compound	symmetry	functional	remark	result	experiment
YLi$_{5}$S$_{4}$(100) surface	P2/m	r²SCAN	-	surface formation energy 0.46 J/m²	-
Co$_{3}$Tm$_{2}$Si	P6$_{3}$/mmc	r²SCAN	4f levels left out	theoretical E$_{g}$ 0.00 eV	-
Sn$_{11}$AuO$_{24}$	P2/m	r²SCAN	-	bulk modulus B$_{0}$ 200 GPa	-
GaMg$_{2}$SbN$_{4}$	Pc	r²SCAN	-	D$_{calc}$ 4.77 g/cm^3; energy above the convex hull of competing phases -15 meV atom⁻¹; crystal binding energy relative to isolated atoms 4.07 eV/atom	-
Ho3Cu4Ge4	Immm	r²SCAN	-	formation energy per atom -0.70 eV/atom	-
Ti4SnN2	Cmcm	r²SCAN	-	D$_{calc}$ 6.04 g/cm^3; energy above the convex hull of competing phases 104 meV atom⁻¹; crystal binding energy relative to isolated atoms 5.74 eV/atom; D(E$_{F}$) 0.47 per eV per atom	-
SrAg9Zn2	I41/amd	r²SCAN	-	shear elastic modulus 25 GPa; Young's modulus of elasticity 68 GPa	-
ZrCu	P21/m	r²SCAN	-	shear elastic modulus 37 GPa; Young's modulus of elasticity 101 GPa	ZrCu (amorphous): shear modulus 31.25 GPa (metallic glass), Young's modulus 85 GPa (metallic glass)